| Compound | Space group | System | Method | Volume [Å³ per atom] |
|---|---|---|---|---|
| Mo3Nb2Ti | Cmmm | +1.5% biaxial strain in the (010) plane | BEEF-vdW | 16.8 |